DFT results

| Compound | Symmetry | System | Theory | Remark | Harmonic mean of the directional hole effective masses [m₀] |
|---|---|---|---|---|---|
| ordered Cs0.5Na0.5F | R-3m | +0.5% biaxial strain in the (0001) plane | r2SCAN | doubtful | 2.429 |